Simulation summary

| Compound | System | Functional | Ionisation energy [eV] |
|---|---|---|---|
| PbI₂ | free-standing 2D crystal | DFT-HSE06 | 6.83 |
| La₂GeBr₂ | free-standing 2D crystal, biaxial strain ε∥ = +1.6% | HSE06@PBE | 4.81 |